Simulation summary

[HSE] As DB with three Ga back bonds near the HfO2/(110) GaAs interface, 1.2 Å into the GaAs from interface 2, the lower (110) face of GaAs against HfO2, total charge 0, reaction: As• + NH3 → As-NH2 + H (remark: one path at one site in one model; the released atom ends up bonded, not free; not checked against measurements): initial-state energy relative to the isolated neutral dangling bond and gas-phase NH3 = -0.13 eV, TS energy referenced to the separated reactants, neutral dangling bond and gas-phase NH3 = 2.15 eV, formation energy of the final state from the neutral dangling bond and gas-phase NH3 = 1.82 eV